When bulk InP (F-43m) is measured, the band gap is 1.35 eV (300 K). The (110) surface of zinc-blende InP [F-43m] (16.6 Å film) was studied in DFT (PBEsol), where its computed band gap equals 0.97 eV.

A Zr_W center in Mo2W [#164] (25% Zr substitution) was studied in r2SCAN meta-GGA, where its density of states within about 0.4 eV of the Fermi level equals 0.492 states/eV per atom.

Mg3NP [#62] was studied in PET-OMAD-S (machine-learned potential), where its formation energy equals -0.80 eV/atom.

SnLiKN2 [#115] was studied in PET-OMat-S (machine-learned potential), where its formation energy equals -0.10 eV/atom.

ordered ZnS0.5Se0.5 [#156] was studied in HSE06 hybrid DFT, where its computed widest gap near the Fermi level equals 2.732 eV and its computed gap between filled and empty levels equals 2.732 eV.

Within PET-MAD-S 1.6 (machine-learned potential), ordered GaAl0.5In0.5S3 [#146] is found to have a bulk modulus of 93 GPa.

An Au_Mg center in Al2MgS2Se2 [#166] (at a (0001) biaxial strain of -2.4% (ordered structure's axes), site fraction 1/4) was studied in PBE+D3 (remark: doubtful: the moment doesn't fit the electron count, so bands are partly filled on this k-mesh), where its net spin moment of the cell equals 0.778 μB and its largest spin moment on one atom equals 0.168 μB.

Within DFT (PBEsol), a neutral v_Nb center in A15 triniobium germanide (32-atom supercell) is found to have a density of states within about 0.4 eV of the Fermi level of 0.982 states/eV per atom.

D0a Ni3Ta (100) (4.3 Å thick film) was studied in DFT (PBE) (remark: doubtful), where its density of states within about 0.2 eV of the Fermi level equals 0.752 states/eV per atom.

Within r2SCAN meta-GGA, L12 InLa3 (111) (11.7 Å thick film) is found to have a density of states within about 0.2 eV of the Fermi level of 1.204 states/eV per atom.

Ti4PbCaBa2O12 [#139] was studied in LDA+U (remark: doubtful: it includes the strain energy of another functional's geometry), where its energy of mixing from BaCaTi2O6 and BaPbTi2O6 in the P4/mmm structure equals 2.167 meV/atom.

Within MACE-MPA-0 (machine-learned potential), InSc3O6 [#7] is found to have a transverse speed of sound in a polycrystal of 4.011 km/s and an elastic Debye temperature of 584.4 K.

Within DFT-LDA, body-centered cubic molybdenum (110) (4.4 Å thick film) is found to have a mean distance to the nearest neighbour of 2.525 Å, a distance between the film's outermost nuclei of 1.987 Å and a shortest distance between two atoms of 2.525 Å.

Within r2SCAN meta-GGA, RhZr2 (101) [#140] (8.4 Å thick film) is found to have a work function of 3.68 eV.

Within DFT (PBE), CuCoFe2 (110) [#47] (6.2 Å thick film) is found to have a mean distance to the nearest neighbour of 2.487 Å, a distance between the film's outermost nuclei of 4.256 Å and a shortest distance between two atoms of 2.440 Å.

Within WC, B2 CdSr (110) (16.9 Å thick film) (remark: doubtful: it includes the strain energy of another functional's geometry) is found to have a surface energy of 0.60 J/m2.

Within PBE+D3(BJ), an isolated sheet of BiAgAsCl [#160] (4-layer slab) is found to have a cleavage energy of 1.11 J/m2.

LiSbTe2 [#164] was studied in PET-MAD-S 1.6 (machine-learned potential) (remark: without LO-TO splitting), where its highest zone-center phonon equals 234 cm-1.

Within PBE+D3(BJ), ordered Mg0.5Cd1.5PbO4 [#166] (remark: doubtful: it includes the strain energy of another functional's geometry) is found to have a formation energy of -1.17 eV/atom.

Within DFT (PBE), a Hf_Ti center in WTi [#65] (1 in every 16 substituted) (remark: doubtful: it includes the strain energy of another functional's geometry) is found to have a substitution energy of 0.45 eV.

Within DFT (PBEsol), rhombohedral AlBiO3 (11-20) (5.4 Å thick film) (remark: doubtful: it includes the strain energy of another functional's geometry) is found to have a surface energy of 1.00 J/m2.

ordered AlAs0.5Sb0.5 [#160] was studied in DFT (PBE), where its bulk modulus equals 56 GPa.

GeSiO4 [Cmmm] was studied in MACE-MPA-0 (machine-learned potential), where its volume equals 8.9 Å³/atom.

The (100) surface of WMo5 [P2/m] (5.4 Å film) was studied in DFT-LDA (remark: doubtful: it includes the strain energy of another functional's geometry), where its surface energy equals 3.71 J/m2.

ordered In0.5Ga0.5N [#156] was studied in DFT (PBEsol), where its computed gap between filled and empty levels equals 0.116 eV.

Within DFT-LDA, SnGaCa2 (010) [#38] (4.5 Å thick film) (remark: doubtful: it includes the strain energy of another functional's geometry) is found to have a surface energy of 0.88 J/m2.

Within r2SCAN meta-GGA, a neutral Te-on-Cd antisite in CdSn2Te3 [P-3m1] (24-atom cell, from the pure elements) (remark: doubtful) is found to have a formation energy of 1.56 eV.

Within MACE-MPA-0+D3(BJ) (machine-learned potential), Ca3As2O8 [R-3m] is found to have a volume of 12.8 Å³/atom.

A neutral S_i center in ordered SnSSe0.5Te0.5 [#156] (24-atom supercell, elemental reference states) was studied in PBE+D3(BJ), where its formation energy equals 0.19 eV.

Within PBEsol+D3, a Ge_Al center (site 1 of 3) in Al3B5N8 [#8] (1 in every 6 substituted) is found to have a net spin moment of the cell of 0.937 μB and a largest spin moment on one atom of 0.099 μB.

Within DFT (PBE), the (100) surface of Ru2GeSi [P21] (14.4 Å film) is found to have a mean distance to the nearest neighbour of 2.438 Å, a distance between the film's outermost nuclei of 12.93 Å and a shortest distance between two atoms of 2.390 Å.

Within DFT-LDA, Na4Li2CdCl8 [I4/mmm] (remark: doubtful: it includes the strain energy of another functional's geometry) is found to have an energy of mixing from Na6CdCl8 and Li6CdCl8 in the Fm-3m structure of 21.71 meV/atom.